Computed values

Calculations on Pr<sub>5</sub>Fe<sub>2</sub>B<sub>6</sub> (praseodymium iron boride) [R-3m] with r2SCAN meta-GGA yield a volumetric mass density of 6.68 g cm⁻³, a ΔE vs. competing phases of 27 meV/atom and a density of states at the Fermi level of 0.43 per eV per atom.
With r2SCAN meta-GGA, we obtain for BaSm<sub>2</sub>MgO<sub>5</sub> (barium samarium magnesium oxide) [P4/mbm] a volumetric mass density of 6.95 g cm⁻³.
With GGA-PBE, we obtain for CsRu<sub>2</sub>As<sub>2</sub> (cesium ruthenium arsenide) [I4/mmm] a volumetric mass density of 6.49 g cm⁻³, a ΔE vs. competing phases of -89 meV/atom, a cohesive energy E<sub>c</sub> of 4.42 eV/atom and a density of states at the Fermi level of 0.60 per eV per atom.
With r2SCAN meta-GGA, we obtain for ZrCuAu2 [Fm-3m] a volumetric mass density of 13.21 g cm⁻³, a ΔE vs. competing phases of 95 meV/atom, a cohesive energy E<sub>c</sub> of 4.50 eV/atom and a density of states at the Fermi level of 0.61 per eV per atom.
With r2SCAN meta-GGA, we obtain for LiMg<sub>2</sub>AlO<sub>4</sub> (lithium magnesium aluminum oxide) [Cmmm] a volumetric mass density of 3.50 g cm⁻³, a ΔE vs. competing phases of 11 meV/atom and a cohesive energy E<sub>c</sub> of 5.45 eV/atom.
With r2SCAN meta-GGA, we obtain for MnP-type FeAs a volumetric mass density of 7.75 g cm⁻³, a ΔE vs. competing phases of 0 meV/atom, a cohesive energy E<sub>c</sub> of 3.87 eV/atom and a density of states at the Fermi level of 0.07 per eV per atom. As measured, it has a density of 7.83 g/cm³ (298 K).
Calculations on KTh<sub>2</sub>C<sub>2</sub>Te<sub>2</sub> [C2/m] with r²SCAN+rVV10 yield a volumetric mass density of 7.03 g cm⁻³, a ΔE vs. competing phases of 8 meV/atom, a cohesive energy E<sub>c</sub> of 5.92 eV/atom and a density of states at the Fermi level of 0.22 per eV per atom.
Calculations on NaAlSi (sodium aluminum silicide) [P6<sub>3</sub>/mmc] with GGA-PBE yield a volumetric mass density of 1.83 g cm⁻³, a ΔE vs. competing phases of 98 meV/atom and a cohesive energy E<sub>c</sub> of 3.03 eV/atom.
Calculations on Ba2YInSe5 [Cmc21] with r²SCAN+rVV10 yield a volumetric mass density of 5.40 g cm⁻³, a ΔE vs. competing phases of -9 meV/atom and a cohesive energy E<sub>c</sub> of 4.70 eV/atom.
With r2SCAN meta-GGA, we obtain for Ca<sub>2</sub>MgS<sub>3</sub> (calcium magnesium sulfide) [P2/m] a volumetric mass density of 2.40 g cm⁻³, a ΔE vs. competing phases of 78 meV/atom and a cohesive energy E<sub>c</sub> of 4.58 eV/atom.
With r2SCAN meta-GGA, we obtain for KCu<sub>2</sub>Si (potassium copper silicide) [P6<sub>3</sub>/mmc] a volumetric mass density of 3.73 g cm⁻³, a ΔE vs. competing phases of 5 meV/atom, a cohesive energy E<sub>c</sub> of 3.41 eV/atom and a density of states at the Fermi level of 0.41 per eV per atom.
With r2SCAN meta-GGA, we obtain for BiCd2GaO6 [R3] a volumetric mass density of 8.14 g cm⁻³, a ΔE vs. competing phases of 40 meV/atom and a cohesive energy E<sub>c</sub> of 3.74 eV/atom.